First-principles data

At the TASK on r2SCAN geometries level, β-Ga2O3 (C2/m) with 8.33% Ti occupancy of the Ga sublattice (N_Ti = 3.2×10²¹ cm⁻³) (periodically repeated neutral dopants, site with 6 O neighbors, r2SCAN lattice constants of the pristine host, no SOC) (remark: not checked against measurements) shows a mean energy of the second-lowest majority-spin Ti d level in the conduction band (above the valence band edge) of 7.10 eV, a bottom of the second-lowest majority-spin Ti d level in the conduction band (above the valence band edge) of 6.16 eV, a top of the second-lowest majority-spin Ti d level in the conduction band (above the valence band edge) of 7.87 eV, a filling of the second-lowest majority-spin Ti d level in the conduction band of 0.0 % and a share on Ti of the second-lowest majority-spin Ti d level in the conduction band of 55 %.
At the TASK on r2SCAN geometries level, R3m InGaZnO4 with 25% of the Ga atoms replaced by Ti (3.1×10²¹ cm⁻³) (crystalline, Ga and Zn in distinct layers, ordered neutral dopants, lattice constants fixed at pristine r2SCAN values, SOC neglected) (remark: not checked against measurements; dopant states pin the Fermi level, so the carrier count is an estimate) shows a mean energy of the second-lowest majority-spin Ti d level in the conduction band (above the valence band edge) of 4.76 eV, a bottom of the second-lowest majority-spin Ti d level in the conduction band (above the valence band edge) of 4.15 eV, a top of the second-lowest majority-spin Ti d level in the conduction band (above the valence band edge) of 5.10 eV, a filling of the second-lowest majority-spin Ti d level in the conduction band of 1 % and a share on Ti of the second-lowest majority-spin Ti d level in the conduction band of 74 %.
At the DFT (r2SCAN) level, β-Ga2O3 (C2/m) with 4.17% Ti occupancy of the Ga sublattice (N_Ti = 1.6×10²¹ cm⁻³) (periodic supercell, dopant charge state q = 0, site next to 6 O, undoped r2SCAN cell parameters, site point group m, SOC not included) (remark: not checked against measurements; dopant states pin the Fermi level, so the carrier count is an estimate) shows a mean energy of the second-lowest majority-spin Ti d level in the conduction band (above the valence band edge) of 4.45 eV, a bottom of the second-lowest majority-spin Ti d level in the conduction band (above the valence band edge) of 4.30 eV, a top of the second-lowest majority-spin Ti d level in the conduction band (above the valence band edge) of 4.70 eV, a filling of the second-lowest majority-spin Ti d level in the conduction band of 0.0 % and a share on Ti of the second-lowest majority-spin Ti d level in the conduction band of 83 %.